First-principles data

We ran AM05 on CdHg4Se2Te4Zn (space group #5) (remark: doubtful: it includes the strain energy of another functional's geometry) and found that its mixing energy relative to CdHg2SeTe2 and ZnHg2SeTe2 in the C2 structure is 2.145 meV atom⁻¹.